Simulation summary

Compound; Space group; Case; Theory; Remark; Ionization potential [eV]
(11-20)-oriented HfSe surface; P-6m2, No. 187; 7.0 Å thick film; rSCAN; -; 3.7
W3S3TeSe2; Cm; sheet, 2 layers; HSE06@PBE; doubtful; 6.0